Calculated properties

Formula & Case & Functional & Remark & Result \\
\hline
amorphous Ga-Zn oxide (Ga:Zn = 1:2) & Zn atom (bonded to 4 O; 3.01 Å from the defect) at interstitial H (charge -1; as a hydroxyl; nearest metals Ga at 2.4 Å, Zn at 2.5 Å, Zn at 2.5 Å, Zn at 2.6 Å and Zn at 3.0 Å) & r²SCAN & not checked against measurements; a learned potential made the glass; it may ionize in a larger cell; metals trap two of the electrons, and in HSE06 such forms are almost never as stable as charge +1; without the cell's charged background, about 0.2 eV higher per unit of positive charge; with the core hole its sign may differ & initial-state Zn 1s binding-energy shift (relative to its element's mean in the defect-free film) 0.05 eV; initial-state Zn 1s binding-energy shift (relative to the same atom without the defect) -0.13 eV \\
gaseous SnEt3 & name: triethyltin & binary-encounter-Bethe (BEB) theory on Hartree-Fock orbitals with an ωB97M-V threshold & not checked against measurements & total electron-impact ionization cross section at 8 eV 0.243 Å²; total electron-impact ionization cross section at 10 eV 0.761 Å²; total electron-impact ionization cross section at 12 eV 1.75 Å²; total electron-impact ionization cross section at 15 eV 3.68 Å²; total electron-impact ionization cross section at 20 eV 8.48 Å²; total electron-impact ionization cross section at 30 eV 15.2 Å² \\
face-centred cubic aluminum (100) with 15.7 × 10¹⁸ oxygen atoms per m², deposited randomly and annealed & 2-sample average, 128 Å² lateral cell & r²SCAN & - & mean Al-O bond length between added atoms and the substrate 1.84 Å \\
amorphous indium gallium zinc oxide with an atomic ratio of In:Ga:Zn = 1:1:2 & In atom (bonded to 6 O; to 5 O without the defect; 2.87 Å from the defect) at interstitial H (charge -1; as a hydroxyl; nearest metals Ga at 2.5 Å, Zn at 2.8 Å, In at 2.9 Å, Ga at 3.0 Å and Zn at 3.3 Å) & r²SCAN & not checked against measurements; a learned potential made the glass; metals trap two of the electrons, and in HSE06 such forms are almost never as stable as charge +1; includes a lasting rearrangement of the glass; without the cell's charged background, about 0.2 eV higher per unit of positive charge; with the core hole its sign may differ & initial-state In 1s binding-energy shift (relative to its element's mean in the defect-free film) -0.09 eV; initial-state In 1s binding-energy shift (relative to the same atom without the defect) 0.02 eV \\
SrTiO$_{3}$(001) (tetragonal phase, TiO$_{2}$ termination, no adsorbates) & etch step *TiF2 + HF(g) → *TiF2-F + H (on 1 O) (HF splitting its H-F bond; once the site has reacted with 2 HF), simulation cell with a 1.21 nm² cross-section parallel to the surface & RPBE//r²SCAN+rVV10 & not checked against measurements; a barrierless path may exist; a lower path may exist; other bonds change too; the product isn't quite the equation's; the reference surface relaxed to a lower form & reverse barrier 1.39 eV \\
amorphous SiO2 with 4.1 OH per nm² & band of the rock of CH3 bonded to N (mixed with the antisymmetric deformation of CH3 bonded to N; the highest in wavenumber of 3 such; 2 modes per cell) at the reacting site before the step O-H* + O-Hf(C5H5)(NMe2)2* → (O)2Hf(C5H5)(NMe2)* + HNMe2 (earlier: HfCp(NMe2)3 binds at O-H and loses NMe2 as HNMe2), 1.5 nm² cell & GGA-PBEsol & not checked against measurements; one small patch, and a learned potential made the glass; rough, from few k-points & infrared intensity (per cell, summed over both in-plane directions) 55 km/mol \\
Ca + Sn system (two neutral atoms in free space) & lowest electronic state found, relative to the separated-atom limit & scalar-relativistic CCSD(T) & not checked against measurements & interaction energy (2.2 Å apart) 2.129 eV; interaction energy (2.4 Å apart) 0.393 eV; interaction energy (2.6 Å apart) -0.518 eV \\
an N vacancy near the interface of Al2O3 on Al0.25Ga0.75N(0001) & 1.5 Å into the Al0.25Ga0.75N from interface 1, the Ga face, (0001), of Al0.25Ga0.75N against Al2O3, total charge +1, reaction: the N vacancy + H2 → 2 H on its cations & r²SCAN & one path at one site in one model; the H2 is bound to the site; not checked against measurements & reverse barrier 1.77 eV \\